Q: What does r2SCAN give for a neutral O vacancy (site 2 of 3) in Co3Se4O10Cl2 (C2/m) (38-atom cell, from the pure elements)?
A: The defect formation enthalpy ΔH_f is 2.7 eV.

Q: What does HISS give for KIrF6 (11-20) (No. 166) (3.8 Å slab)?
A: The conduction band minimum below the vacuum level is 6.3 eV.

Q: What does HSE06 give for Al substituting for In in Ti2InN (R-3m) (1 in 7)?
A: The electronic density of states near the Fermi level (within about 0.4 eV) is 0.361 states/eV per atom.

Q: What does r2SCAN give for La substituting for Y in YS2 (C2/m) (1 in 8)?
A: The length of lattice vector a is 8.853 Å, the lattice parameter b is 4.334 Å, the lattice constant c is 7.364 Å, the mean dopant–neighbour distance over the 7 closest atoms is 2.913 Å and the ΔV/V (per-atom volumes) is 1.989 %.

Q: What does revTPSS give for a neutral As-on-Ni antisite in Mg2Ni3As (R-3m) (24-atom cell, from the pure elements) (remark: doubtful: it includes the strain energy of another functional's geometry)?
A: The defect formation enthalpy ΔH_f is 1.0 eV.

Task: estimate the EAM (force field) result for Mg2PdAu8 (No. 12).
Answer: lowest Γ-point phonon frequency excluding acoustic modes (imaginary reported as negative) 49.93 cm⁻¹

Q: What does PET-MAD-S 1.6 (machine-learned potential) give for Mg2AgInS4 (No. 8)?
A: The bulk modulus B_0 is 53 GPa.

Q: What does PBEsol give for the (010) surface of CuAlSeTe (Cc) (12.2 Å film)?
A: The conduction band minimum below the vacuum level is 4.4 eV.

Task: estimate the r2SCAN result for the (110) surface of Mo2RuCu (P4mm) (6.7 Å film).
Answer: ⟨d_NN⟩ 2.559 Å, extent of the slab's atomic coordinates along the surface normal 4.753 Å and closest atom–atom distance 2.518 Å

Task: estimate the PBEsol result for TiVO4 (010) (No. 11) (7.3 Å slab).
Answer: E_surf 0.5 J/m²

Q: What does r2SCAN+SOC give for HfTa4Si3 (101) (No. 140) (11.3 Å slab)?
A: The work function is 4.1 eV.

Task: estimate the MS-B86bl result for HfMoN (110) (No. 129) (9.0 Å slab) (remark: doubtful: it includes the strain energy of another functional's geometry).
Answer: E_surf 2.0 J/m²

Q: What does r2SCAN give for a neutral Ag vacancy defect (VAg) in Pt7Ag (No. 225) (supercell size: 32 atoms)?
A: The mean radial displacement of the defect's first coordination shell (positive outward) is -0.071 Å and the largest host-atom relaxation distance is 0.071 Å.

Q: What does MACE-MPA-0+D3(BJ) (machine-learned potential) give for As replacing Si (AsSi) in TiIrCoSi (No. 216) (1-in-8 replacement) (remark: not the ground state)?
A: The substitution energy E_sub is 1.3 eV.

Task: estimate the PBEsol result for Ti4C3Bi (No. 166) (remark: without LO-TO splitting).
Answer: highest optical phonon frequency at Γ 642 cm⁻¹

Q: What does HSEsol give for Os2SiGe (No. 4)?
A: The lowest photon energy hν with α ≥ 10 μm⁻¹ is 1.509 eV, the R(589 nm) is 45.08 %, the optical constant n at 589 nm is 4.877, the imaginary refractive index (589 nm) is 0.991, the optical constant n at 193 nm is 3.374 and the imaginary refractive index (193 nm) is 2.159.

Task: estimate the r2SCAN result for Mn5Ir (10-10) (No. 189) (7.6 Å slab).
Answer: work function 4.4 eV

Q: What does HISS give for CdZn2O3 (100) (No. 119) (8.3 Å slab)?
A: The conduction band minimum below the vacuum level is 4.1 eV.

Task: estimate the HSE06 result for Rh2MoWO10 (No. 25).
Answer: computed E_g 0.0 eV

Q: What does HISS give for Ti2Ag (101) (No. 139) (14.1 Å slab)?
A: The work function is 3.2 eV.

Q: What does r2SCAN+D3(BJ)-ATM give for Sc substituting for Mo (next to 3 S and 3 Se) in Mo2V2S5Se3 (P1) (1 in 4)?
A: The spin polarisation near the Fermi level is 3.94 %, the total spin magnetic moment of the cell is 4.102 Bohr magnetons and the largest on-site spin moment is 0.883 Bohr magnetons.

Task: estimate the PBEsol result for Cu2Al5 (110) (No. 139) (9.9 Å slab).
Answer: electronic density of states near the Fermi level (within about 0.2 eV) 0.419 states/eV per atom

Task: estimate the PET-OMat-S (machine-learned potential) result for CrPt5 (P4/mmm) (remark: without LO-TO splitting).
Answer: highest optical phonon frequency at Γ 259 cm⁻¹

Task: estimate the HSE06 result for MgScCu2Ga2 (11-20) (No. 164) (4.2 Å slab).
Answer: electronic density of states near the Fermi level (within about 0.2 eV) 0.462 states/eV per atom

Q: What does HSE06 give for Ti10Sn7 (10-11) (No. 162) (8.7 Å slab)?
A: The computed E_g is 0.0 eV.

Q: What does SG4 give for La4NP2Bi (Cmcm)?
A: The electronic density of states near the Fermi level (within about 0.4 eV) is 0.250 states/eV per atom.

Task: estimate the HSE06 result for the (001) surface of Bi2SSe2 (Pnma) (11.5 Å film).
Answer: E_surf 0.2 J/m²

Task: estimate the HSE06 result for Ga replacing In (GaIn) (4-fold site) in SrPt2In2 (No. 2) (1-in-12 replacement) (remark: doubtful: it includes the strain energy of another functional's geometry).
Answer: substitution energy E_sub -0.1 eV

Task: estimate the r2SCAN result for B19 MoRh (001) (14.3 Å slab).
Answer: E_surf 2.3 J/m²

Task: estimate the HSE06 result for Ge substituting for Mo in A15 Mo3Sn (Pm-3n) (1 in 24).
Answer: substitution energy E_sub 1.5 eV

Task: estimate the mBEEF result for the (11-20) surface of FrLuSe2 (R-3m) (8.2 Å film).
Answer: computed minimum direct energy gap 2.509 eV

Q: What does r2SCAN+SOC give for a neutral Au vacancy defect (VAu) in LaPdAuSn2 (No. 129) (supercell size: 30 atoms)?
A: The electronic density of states near the Fermi level (within about 0.4 eV) is 0.437 states/eV per atom.